C_O + H near the interface of amorphous Al2O3 on amorphous InGaZn4O7 (a-Al2O3 side of interface 1, d = 0.3 Å) was studied in HSE06 (remark: one site in one model; includes a wider rearrangement of the stack; this method missed its lab check), where its defect level (+3/+1) above EV of a-InGaZn4O7 equals 2.33 eV.